Simulation summary

Compound; Symmetry; Method; Volume per atom [Å3/atom]
Tl3SbS3; R3m; r²SCAN+rVV10; 27.7